Cu2Ga2TaSe5 (P1, #1)
functional: r2SCAN+rVV10
density: 6.58 g/cm³
energy above competing phases: 66 meV/atom
cohesive energy: 4.19 eV/atom
states at Fermi level: 0.23 per eV per atom